SrPtCuGa₂ in P4/nmm, No. 129, (001) plane strained biaxially by +1% / HSE06 / calculated electronic band gap: 0.0 eV